First-principles data

r²SCAN predicts that a (010)-oriented surface of scandium(III) telluride in Immm (thickness t = 14.4 Å) has an electron affinity of 4.43 eV.

HISS gives a (101)-oriented surface of Zr5Ru4Ni in P4/mmm (thickness t = 9.5 Å) (remark: doubtful: it includes the strain energy of another functional's geometry) a surface energy of 2.61 J/m².